formula	symmetry	theory	remark	alloy formation enthalpy from the Imm2 parent compounds SrAg₂GaSn and SrAg₂GaSi [meV/atom]
Ag4 Ga2 Si1 Sn1 Sr2	C2	HSE06	doubtful: the cell and its end members may not have kept one structure	-3.262